DFT results

Compound  Symmetry  lab value  Method  Result
Ag6Al  C2/m  -  r2SCAN  absorption of a small sphere in water (400 to 700 nm) 32 μm²/μm³; absorption of a small sphere in water (700 to 1350 nm) 0.95 μm²/μm³
BaCu3Mn4O12  Im-3  -  r2SCAN+U  density 6.14 g/cm³
γ-CuMoO4  P-1  -  r2SCAN  largest spin moment within a sphere 0.67 μB
Ca2Ga2Ge  C2/m  -  r2SCAN  electrons per atom (filled shells, Ge 4p) 3.2; band centre from the Fermi level (filled shells, Ge 4p) -3.33 eV
palmierite-type Ba3(PO4)2  -  formation enthalpy -992 kcal/mol (298 K)  r2SCAN  formation energy -3.15 eV per atom
C5H3AgN6  P21/c  -  r2SCAN+rVV10  electron mass (along a) 2.2 m_e; electron mass (normal to the ab plane) 3.9 m_e
Y4GeTe3  Cmmm  -  r2SCAN+rVV10  mean interband ε2 from 800 to 2500 nm 6.0
LaCu3S3  R-3  -  r2SCAN  electron mass (in the ab plane) 0.99 m_e; electron mass (along c) 0.72 m_e
PuIr2  Fd-3m  -  r2SCAN  states at the Fermi level 1.21 per eV per atom
ordered Ba0.5Sr0.5HfO3  I-42m  -  r2SCAN  electron effective mass 0.62 electron masses
La2PdAl10  I4/mmm  -  r2SCAN  absorption of a small sphere in water (400 to 700 nm) 11 μm²/μm³; absorption of a small sphere in water (700 to 1350 nm) 3.8 μm²/μm³
ScPdAu  I4mm  -  r2SCAN  mean Bader charge (Sc) 1.67 e; mean Bader charge (Pd) -0.75 e; mean Bader charge (Au) -0.92 e